DFT results

When a Si vacancy near the interface of SiO2 on 4H-SiC(1-100) (5.6 Å into the 4H-SiC from interface 2, at a site bonded to 4 C) is calculated with r2SCAN (remark: one site in one model; shallow levels aren't counted; the defect moves or rebonds away from this site), the stable charge with the Fermi level at the VBM of 4H-SiC is 2 e and the stable charge with the Fermi level at the CBM of 4H-SiC is -3 e.